| formula | system | theory | remark | result |
|---|---|---|---|---|
| intact In–O bond near the amorphous Al2O3/amorphous InGaZnO4 interface | 3.3 Å into the amorphous InGaZnO4 from interface 2, total charge 0, reaction: In-O + H2O → In-OH + H-O | RPBE + transition-state theory with a kT/h prefactor | one path at one site in one model; may include a change elsewhere in the stack; not checked against measurements | log10 kf (kf in s⁻¹, ZPE-corrected) at 125 °C 6.6; log10 kf (kf in s⁻¹, ZPE-corrected) at 400 °C 9.4 |
| near-interfacial V_O in an amorphous Al2O3/SiO2 bilayer, both layers amorphous | 1.2 Å into the amorphous Al2O3 from interface 1, total charge 0, reaction: the O vacancy + H2 → 2 H on its cations | r²SCAN + transition-state theory with a kT/h prefactor | one path at one site in one model; not checked against measurements | log10 kf (kf in s⁻¹, ZPE-corrected) at 125 °C 10.7; log10 kf (kf in s⁻¹, ZPE-corrected) at 400 °C 11.8; log10 k_−1 (k_−1 in s⁻¹, reverse step, ZPE-corrected) at 125 °C -20.4; log10 k_−1 (k_−1 in s⁻¹, reverse step, ZPE-corrected) at 400 °C -6.6 |